Calculated properties

Task: estimate the DFT (LDA) result for CuAlCOCl4 (No. 2).
Answer: heat of formation -1.18 eV atom⁻¹

Q: What does DFT (r2SCAN) give for Ga5P2As2Sb (No. 119)?
A: The unit cell dimension a is 4.015 Å, the cell parameter along the c axis is 28.32 Å, the mass density is 4.963 g/cm^3 and the mean NN distance is 2.439 Å.

Task: estimate the DFT (PBEsol) result for Na2InGaSe4 (I-4).
Answer: hole effective mass (harmonic mean over directions) 0.468 m_e, G_VRH 7.78 GPa, isotropic Young's modulus in the Voigt–Reuss–Hill (VRH) scheme 21.24 GPa, frequency of the highest optical mode at Γ in the computed cell 248.4 cm-1, mixing enthalpy with respect to I-42d NaGaSe2 and I-42d NaInSe2 1.566 meV per atom and polycrystalline Poisson's ratio ν (Hill average) 0.365

Task: estimate the hybrid DFT (HSE06) result for LaNi2Ag3 (No. 191) (remark: without LO-TO splitting).
Answer: top zone-centre optical mode 253 cm-1

Task: estimate the hybrid DFT (HSE06) result for GdSH (No. 194).
Answer: minimum optical phonon frequency ω_min at the Γ point (imaginary modes negative) 95.13 cm-1

Task: estimate the r2SCAN+D3(BJ) result for VS2 (No. 166) ((0001) plane strained biaxially by -1.6%).
Answer: volume per atom 16.8 Å³/atom

Q: What does DFT (PBEsol) give for ordered SrS0.5Se0.5 (No. 123)?
A: The heat of formation is -2.13 eV atom⁻¹.

Q: What does hybrid DFT (HSE06) give for TaNbWSi6 (No. 3)?
A: The volume per atom is 14.0 Å³/atom.

Q: What does r2SCAN+rVV10 give for HfRePtSe6 (P3m1)?
A: The volume per atom is 23.0 Å³/atom.

Q: What does DFT (PBEsol) give for LiGe2H3O5 (P1)?
A: The heat of formation is -1.28 eV atom⁻¹.

Task: estimate the hybrid DFT (HSE06) result for ordered In0.4Al0.6P (No. 119) (pressure: 1 GPa).
Answer: unit cell dimension a 3.972 Å, cell parameter along the c axis 28.12 Å, mass density 3.483 g/cm^3, mean NN distance 2.418 Å, shortest P nearest-neighbour distance 2.374 Å and longest P–X distance (X = first-shell neighbor) 2.520 Å

Q: What does rev-vdW-DF2 give for MgTi2C (No. 160)?
A: The average DOS within approximately ±0.2 eV of the Fermi level is 0.727 states/eV per atom and the average Fermi velocity is 2.648 10⁵ m/s.